DFT results

hydroxylated α-cristobalite SiO2(101) (single silanols, 4.9 OH/nm²), band of the bend of OH bonded to Si (mixed with the Si-O stretch of OH bonded to Si; one mode per cell) at the reacting site after the step O-H* + Hf(MeCp)2Me(OMe) → O-Hf(MeCp)2Me* + MeOH, 1.6 nm² supercell by r²SCAN+rVV10 (remark: such values missed their lab check in r2SCAN+rVV10; the product may have lower forms) → wave number (harmonic) 888 1/cm